{"formula": "SnGeSi2O8", "sg": "Imm2", "xc": "DFT (PBEsol)", "remark": "doubtful: the cell and its end members may not have kept one structure", "mixing energy relative to SnSiO4 and GeSiO4 in the I41md structure [meV atom⁻¹]": 22.88}